DFT results

crystal & symmetry & system & theory & remark & substitution energy [eV] \\
\hline
B-Ta2O5 & - & tantalum-site gold, on 1 of 12 sublattice sites & r²SCAN & doubtful & 12.5 \\
Ni6FeCr & P4/mmm & nickel-site gold (next to 2 Cr, 2 Fe and 8 Ni), on 1 of 24 sublattice sites & PBEsol & - & 0.8 \\
WAs2 & C2/m & tungsten-site gold, on 1 of 12 sublattice sites & r²SCAN & - & 1.9 \\
K2SCl6 & Fm-3m & chlorine-site selenium, on 1 of 24 sublattice sites & MACE-MPA-0 (machine-learned potential) & - & 1.5 \\
PdCoLa2C & P4/mmm & palladium-site cadmium, on 1 of 6 sublattice sites & LDA & doubtful: it includes the strain energy of another functional's geometry & 0.7 \\
AuCs2Sb & Cmcm & antimony-site arsenic, on 1 of 8 sublattice sites & MACE-MPA-0 (machine-learned potential) & - & 0.1 \\
CuCo2Si2 & P4/mbm & cobalt-site iron, on 1 of 12 sublattice sites & MACE-MPA-0 (machine-learned potential) & - & 0.2 \\
orthorhombic Cu3AsS4 & - & arsenic-site zinc, on 1 of 4 sublattice sites & HSE06 & - & 0.9 \\
HgCdRbCsSb2 & P3m1 & mercury-site gallium, on 1 of 4 sublattice sites & r²SCAN & - & 0.6 \\
Pd2AgTe4 & Fd-3m & Na substituting for Ag, 1 in 8 & PET-MAD-S 1.6 (machine-learned potential) & - & -0.9 \\
AlCu2CaS4 & I-42m & aluminum-site gallium, on 1 of 4 sublattice sites & r2SCAN+D3(BJ)-ATM & - & 1.0 \\
As2Te3 & P-1 & arsenic-site silicon, on 1 of 18 sublattice sites & r2SCAN+D3(BJ) & - & 0.3 \\
Al2CuO4 & I4_1/amd & copper-site cadmium, on 1 of 4 sublattice sites & PBEsol & - & -1.1 \\
MnFeSi2 & P4/mmm & Co substituting for Fe, 1 in 8 & PET-OMat-S (machine-learned potential) & - & -0.3 \\
Ba4SrAu & P21/m & Ga substituting for Au, 1 in 4 & r²SCAN & doubtful: the cells may be in different spin or electronic states, so their differences needn't come from the stated change & 0.2 \\
Al5Ag4Ca2 & Fmmm & aluminum-site tin (site 3 of 3), on 1 of 15 sublattice sites & PET-OMat-S (machine-learned potential) & - & 0.2 \\